rhombohedral NiO₆Y₂Zn(112̄0) surface [R3̄], 8.1 Å thick layer / r2SCAN+rVV10 / surface energy γ: 1.58 J/m²
hexagonal scandium monotelluride(112̄0) surface [P6₃/mmc], 8.1 Å thick layer / PBEsol / surface energy γ: 0.79 J/m²
hexagonal LaRuZn(101̄0) surface [P6̄2m], 12.0 Å thick layer / r2SCAN+rVV10+SOC / surface energy γ: 1.34 J/m²
tetragonal Al₂AsBi(110) surface [I4̄2d], 8.5 Å thick layer / LDA / surface energy γ: 0.70 J/m²
L11 AuCu(101̄0) surface, 12.2 Å thick layer / HSE06 (remark: doubtful: it includes the strain energy of another functional's geometry) / surface energy γ: 1.09 J/m²
tetragonal Co₃FeGa₂(101) surface [P4/mmm], 5.4 Å thick layer / r2SCAN (remark: doubtful: the reference from which the result counts may be unsound) / surface energy γ: 2.46 J/m²
orthorhombic GaMgNO(100) surface [Pca2₁], 8.4 Å thick layer / r2SCAN+SOC (remark: doubtful: it includes the strain energy of another functional's geometry) / surface energy γ: 1.66 J/m²
tetragonal Ba₄Mg₅Y(110) surface [P4/mmm], 5.8 Å thick layer / PET-OMat-S (machine-learned potential) / surface energy γ: 0.35 J/m²
rhombohedral AsGa₂N(112̄0) surface [R3m], 7.2 Å thick layer / r2SCAN / surface energy γ: 0.25 J/m²
monoclinic Hf₂SiZn(110) surface [P2₁/m], 8.9 Å thick layer / PBEsol / surface energy γ: 2.56 J/m²
monoclinic Bi₅Sn₂Sr₄(100) surface [P2/m], 16.0 Å thick layer / PBEsol / surface energy γ: 0.60 J/m²
trigonal Li₂NiO₂(0001) surface [P3̄m1], 9.9 Å thick layer / rigid-ion Morse (force field) / surface energy γ: 0.70 J/m²